{"compound": "ordered Mg0.2Zn0.8Se", "space_group": "I-4m2", "method": "PBEsol", "CBM effective mass [m0]": 0.11}
{"compound": "infinite-layer SrCuO2", "space_group": "P4/mmm", "system": "+3.6% uniaxial strain along [110]", "method": "PBEsol", "room-temperature resistivity [micro-ohm cm]": 13.2}
{"compound": "LaSH", "space_group": "P63/mmc", "method": "PBEsol", "direction-averaged hole mass m_h (harmonic mean) [m0]": 1.041, "modulus of rigidity (Hill average) [GPa]": 57.29, "VRH-averaged elastic modulus E [GPa]": 140.9, "C11 [GPa]": 175.5, "C12 [GPa]": 50.95}
{"compound": "BAl3AsSb3", "space_group": "R3m", "method": "PBEsol", "density of electronic states g(E) within roughly 0.2 eV on either side of the Fermi level [states/eV per atom]": 0.030}
{"compound": "LiHf2N3", "space_group": "P-3m1", "method": "mBEEF", "volume [Å^3/atom]": 11.3}
{"compound": "Ca2PtAu3", "space_group": "R-3m", "method": "PET-OMat-S (machine-learned potential)", "ΔH_f [eV/atom]": -0.71}
{"compound": "Ba2SrRuO6", "space_group": "I4/m", "system": "-0.5% equibiaxial strain in (001)", "method": "PBEsol", "remark": "not the ground state; without LO-TO splitting", "maximum zone-center phonon frequency (no LO-TO splitting) [1/cm]": 733}
{"compound": "VNbMoP3", "space_group": "R3", "system": "+0.8% equibiaxial strain in (0001)", "method": "HSE06", "density of electronic states g(E) within roughly 0.2 eV on either side of the Fermi level [states/eV per atom]": 0.399, "ΔE vs. the undeformed cell [meV/atom]": 1.562, "average in-plane normal stress (+ tensile, − compressive) [GPa]": 2.357}
{"compound": "C15 TiCr2", "system": "+1% strain along [111], no Poisson relaxation", "method": "PBEsol", "lowest zone-centre optic mode frequency (negative when imaginary) [1/cm]": 230.8}
{"compound": "CaCo2B2O", "space_group": "I4/mmm", "method": "WC", "density of electronic states g(E) within roughly 0.4 eV on either side of the Fermi level [states/eV per atom]": 0.238}
{"compound": "Ba4AsSe2I", "space_group": "P2/m", "method": "r2SCAN", "remark": "without LO-TO splitting", "maximum zone-center phonon frequency (no LO-TO splitting) [1/cm]": 140}
{"compound": "Mg2PbGeAs4", "space_group": "I-4", "method": "SCAN+rVV10", "ΔH_f [eV/atom]": -0.26}